Formula, Symmetry, Theory, Result
Sr2NiH6, I4/mmm, DFT-r2SCAN, volume per atom 11 Å³/atom
HfZr₅, No. 189, DFT-r2SCAN, net magnetization 0.0 μ_B/atom